We ran r2SCAN + Kubo-Greenwood on PBEsol geometries on Ru randomly substituted for Ni in nickel monosilicide (Pnma) (mean over directions with stationary atoms, defect-to-lattice-site ratio 12.0:100, or 24% of the nickel positions) (remark: a cell changed shape, which a film might not allow) and found that its residual electrical resistivity is 182 uOhm cm and its concentration-normalised residual resistivity of the defects is 15 μΩ cm per % of sites.
When Ti randomly substituted for Ru in elemental ruthenium (P63/mmc) (concentration of 3.1 per 100 host sites, no thermal vibrations, isotropic average) is calculated with r2SCAN + Kubo-Greenwood on PBEsol geometries, the residual electrical resistivity is 11.4 uOhm cm and the concentration-normalised residual resistivity of the defects is 3.6 μΩ cm per % of sites.
We ran PBEsol + Kubo-Greenwood on Ni randomly substituted for Al in scandium trialuminide (Pm-3m) (mean over directions with stationary atoms, defect-to-lattice-site ratio 2.9:100, or 4% of the aluminum positions) and found that its residual electrical resistivity is 25.9 uOhm cm and its concentration-normalised residual resistivity of the defects is 9.0 μΩ cm per % of sites.
When F randomly substituted for Ni in nickel monoaluminide (Pm-3m) (mean over directions with stationary atoms, defect-to-lattice-site ratio 11.8:100, or 24% of the nickel positions) is calculated with r2SCAN + Kubo-Greenwood on PBEsol geometries (remark: the lattice partly rebuilt itself on relaxing), the residual electrical resistivity is 120 uOhm cm and the concentration-normalised residual resistivity of the defects is 10 μΩ cm per % of sites.
When randomly placed Ni atoms on Al sites in Al (Fm-3m) (12.0 per 100 lattice sites, atoms at rest, averaged over directions) is calculated with PBEsol + Kubo-Greenwood, the residual electrical resistivity is 20.0 uOhm cm and the concentration-normalised residual resistivity of the defects is 1.7 μΩ cm per % of sites.
When Ta randomly substituted for Rh in elemental rhodium (Fm-3m) (concentration of 12.0 per 100 host sites, no thermal vibrations, isotropic average) is calculated with r2SCAN + Kubo-Greenwood on PBEsol geometries, the residual electrical resistivity is 35.3 uOhm cm and the concentration-normalised residual resistivity of the defects is 2.9 μΩ cm per % of sites.
When non-crystalline Ru72Si18O10 (liquid-quenched, without atomic vibrations) is calculated with r2SCAN + Kubo-Greenwood on PBEsol geometries (remark: this method missed its lab check on glasses; its elements have begun to separate, so it may depend on the cell's size; a learned potential made the glass), the ρ0 is 150 uOhm cm.
We ran PBEsol + Kubo-Greenwood on Mg randomly substituted for Ir in iridium (Fm-3m) (concentration of 12.0 per 100 host sites, no thermal vibrations, isotropic average) (remark: spin-orbit coupling, which is left out, would probably raise it) and found that its residual electrical resistivity is 53.5 uOhm cm and its concentration-normalised residual resistivity of the defects is 4.5 μΩ cm per % of sites.